DFT results

| compound | space group | system | functional | remark | result |
|---|---|---|---|---|---|
| (100) In5N4As surface | Imm2 | film thickness 3.7 Å | AM05 | doubtful: it includes the strain energy of another functional's geometry | surface energy 0.7 J/m² |
| GaInSe2 | R3m | two-dimensional (2D) nanosheet, N = 3 layers | DFT-PBEsol | doubtful | ionization energy 5.7 eV |
| ilmenite SnCdO3 | R-3 | - | MS2 | doubtful | hole mass (harmonic mean over directions) 2.585 m_e |
| SnSb2S2Te2 | R3m | two-dimensional (2D) nanosheet, 1 ML | DFT-r2SCAN | doubtful | electron affinity 4.1 eV |
| (100) VZrP surface | Pnma | film thickness 9.8 Å | DFT-r2SCAN | doubtful: it includes the strain energy of another functional's geometry | surface energy 2.4 J/m² |
| Co6Ir | R-3 | - | DFT (LDA) | - | magnetic moment 1.2 μB per atom |
| Ga4SbAs3 | P3m1 | Ge substituting for Ga (site 3 of 4), 1 in 16 | PBEsol0 | doubtful | net spin moment of the cell 0.000 μB; largest spin moment on one atom 0.000 μB |
| Li8SeS3O16 | P1 | - | SevenNet-0 (machine-learned potential) | - | volume 13 Å³ per atom |